Computed values

1. BaLaNi₂As₂ (barium lanthanum nickel arsenide) (space group P3̄m1, no. 164), (112̄0) slab, 4.1 Å film: DFT-PBEsol E_vac − EF 3.50 eV